Computed values

When aqueous-phase [Cu(NH3)3(OH)(H2O)]+ (square pyramidal, doublet) is calculated with B3LYP-D4/C-PCM with 12 explicit outer waters, the mean Cu–N(ammine) distance is 2.046 Å, the average Cu–OH bond length is 1.985 Å, the average copper–water bond length is 2.400 Å, the number of hydrogen bonds donated to outer-sphere water molecules is 8 and the number of solute–outer water hydrogen bonds with the solute as acceptor is 3. When aqueous-phase [Cu(NH3)(H2O)2]+ (T-shaped, singlet) is calculated with B3LYP-D4/C-PCM with 12 explicit outer waters, the mean Cu–N(ammine) distance is 1.926 Å, the average copper–water bond length is 2.234 Å, the number of hydrogen bonds donated to outer-sphere water molecules is 6 and the number of solute–outer water hydrogen bonds with the solute as acceptor is 3. We ran B3LYP-D4/C-PCM with 12 explicit outer waters on aqueous-phase [Cu(NH3)(OH)] (linear singlet complex) and found that its mean Cu–N(ammine) distance is 1.913 Å, its average Cu–OH bond length is 1.868 Å, its number of hydrogen bonds donated to outer-sphere water molecules is 2 and its number of solute–outer water hydrogen bonds with the solute as acceptor is 2. We ran B3LYP-D4/C-PCM with 12 explicit outer waters on aqueous-phase [Cu(NH3)3(H2O)]+ (tetrahedral geometry, singlet state) and found that its mean Cu–N(ammine) distance is 2.071 Å, its average copper–water bond length is 2.573 Å, its number of hydrogen bonds donated to outer-sphere water molecules is 3 and its number of solute–outer water hydrogen bonds with the solute as acceptor is 1.